DFT results

crystal & space group & theory & remark & energy of formation [eV per atom] \\
\hline
H8N2ClF & F-43m & HSE06 & - & -0.75 \\
Y3Sc7 & C2/m & BEEF-vdW & doubtful: it includes the strain energy of another functional's geometry & 0.07 \\
FrVTe2 & C2/c & PBEsol & - & -0.51 \\
Ca2Mg6Y & P6/mmm & optPBE-vdW & doubtful: it includes the strain energy of another functional's geometry & -0.07 \\